DFT results

r2SCAN meta-GGA predicts that orthorhombic Ba1 Ge1 Li2(012) surface in Pmmn, orthorhombic (remark: perhaps lowered by a distortion) has an E_surf of 0.61 J/m². r2SCAN meta-GGA predicts that monoclinic molybdenum dioxide(10-2) surface has an E_surf of 1.77 J/m². r2SCAN meta-GGA gives wurtzite lithium chloride(20-21) surface an E_surf of 0.35 J/m². r2SCAN meta-GGA predicts that hexagonal Ga1 Ge1 Mn4(11-20) surface in P-6m2, hexagonal has an E_surf of 1.27 J/m². r2SCAN meta-GGA gives tetragonal Cu1 Fe3 Pt4(112) surface in P4/mmm, tetragonal an E_surf of 1.83 J/m². r2SCAN meta-GGA gives cubic F6 Ni1 Pt1(100) surface in Fm-3m, cubic (remark: perhaps lowered by a distortion) an E_surf of 0.83 J/m². r2SCAN+U predicts that rhombohedral iron(III) fluoride(11-26) surface in R-3c, rhombohedral has an E_surf of 0.77 J/m². r2SCAN meta-GGA gives the (110) surface of B20 CoSi in P213 (no spin) an E_surf of 2.17 J/m². r2SCAN meta-GGA predicts that tetragonal Ga1 Li1 Se4 Si1(101) surface in I-4, tetragonal (remark: may be polar) has an E_surf of 0.52 J/m². r2SCAN+D4 predicts that the (010) surface of Li2AuBi in Pnma has an E_surf of 0.58 J/m². r2SCAN meta-GGA predicts that the (101) surface plane of Sr-åkermanite (strontium magnesium disilicate) has an E_surf of 1.07 J/m². r2SCAN meta-GGA predicts that tetragonal Co2 In1 Th2(211) surface in P4/mbm, tetragonal (no spin) (remark: perhaps lowered by a distortion) has an E_surf of 1.19 J/m².